Computed values

According to DFT-LDA, a two-dimensional (2D) nanosheet of nickel(II) selenide (NiSe) [P4/nmm, #129] (4-layer) has a workfunction of 4.8 eV.